{"formula": "Hf₂PdPt₃", "sg": "P4mm, no. 99", "case": "on the lattice of Hf2PdAu3", "xc": "r2SCAN+D3(BJ)+SOC", "density of states within about 0.2 eV of the Fermi energy [states/eV per atom]": 0.565}
{"formula": "Al₂As₂P₃Sb₃", "sg": "Imm2, no. 44", "xc": "GGA-PBEsol", "softest optical mode frequency at q = 0 (negative if unstable) [1/cm]": -44.89}
{"formula": "GaMnRu₂", "sg": "Fm3̄m, no. 225", "case": "on the lattice of Co2MnGa", "xc": "r²SCAN", "magnetization M [μB per atom]": 0.5}
{"formula": "Mg2SiO4", "sg": "Cmc21", "case": "at 20 GPa", "xc": "HSE", "calculated lowest direct band-gap energy E_dir [eV]": 7.813, "expt.": "Mg2SiO4 (forsterite, Pnma) at ambient pressure: band gap = 8.7 eV (300 K, normal-incidence specular reflectance)"}
{"formula": "SnSi5C6", "sg": "C222", "xc": "r2SCAN+rVV10", "remark": "doubtful: it includes the strain energy of another functional's geometry", "formation energy [eV per atom]": -0.1}
{"formula": "HfNiTi", "sg": "Fmmm, no. 69", "case": "on the lattice of TiTaNi", "xc": "HSE", "calculated energy band gap [eV]": 0.0}
{"formula": "AgBHg₂Se₄", "sg": "I4̄, no. 82", "xc": "LDA", "elastic tensor component C44 [GPa]": 24.56, "isotropic Poisson ratio (VRH)": 0.373, "vL (polycrystal) [km/s]": 3.560, "polycrystalline shear wave velocity [km/s]": 1.603, "elastic-constant Debye temperature TD [K]": 189.4}
{"formula": "AuRhS₂", "sg": "R3̄m, no. 166", "xc": "HSE", "calculated energy band gap [eV]": 1.7}
{"formula": "Mo₄NbSi", "sg": "Amm2, no. 38", "xc": "HISS", "V/N [Å³ per atom]": 15}
{"formula": "Cd₄MgSeTe₄", "sg": "R3m, no. 160", "xc": "r²SCAN", "CBM effective mass [m_0]": 0.13}
{"formula": "MnTiF6", "sg": "Fm-3m", "case": "-1% uniaxial strain along [111]", "xc": "HSE", "magnetization M [μB per atom]": 0.6}
{"formula": "CaK₂Te₂", "sg": "Ibam, no. 72", "xc": "GGA-PBEsol", "calculated energy band gap [eV]": 2.2}
{"formula": "La3Au", "sg": "P4/mmm", "xc": "r²SCAN", "ρ_calc [g/cm³]": 8.086, "nearest-neighbor distance averaged over all atoms [angstrom]": 3.360, "cell parameter a [angstrom]": 3.800, "unit-cell parameter c [angstrom]": 8.727, "mean bond length between the Au site and its 8 nearest neighbours [angstrom]": 3.247}
{"formula": "MgS₅Sn₄", "sg": "R3̄m, no. 166", "xc": "GGA-PBEsol", "remark": "without LO-TO splitting", "highest-frequency Γ mode without LO–TO splitting [1/cm]": 268}
{"formula": "InPSeSn", "sg": "P3m1, no. 156", "case": "on the lattice of SnInAsSe", "xc": "HSE06+D3(BJ)", "calculated energy band gap [eV]": 0.4}
{"formula": "Al₂Ga₃N₄P", "sg": "R3m, no. 160", "case": "+0.5% biaxial strain in the (10-10) plane", "xc": "r²SCAN", "V/N [Å³ per atom]": 13}